{"formula": "S migration (outward) at RuAl(100) (Al termination)", "case": "1.4 S/nm², most stable site at 2.15–4.3 Å depth → most stable site at depth ≤ 2.15 Å", "xc": "rev-vdW-DF2 + harmonic transition-state theory", "remark": "not checked against measurements; the saddle leads to a state with a displaced host atom", "log10 of the rate constant in s⁻¹ (200 °C)": 6.0, "log10 of the rate constant in s⁻¹ (300 °C)": 7.2, "log10 of the rate constant in s⁻¹ (400 °C)": 8.1}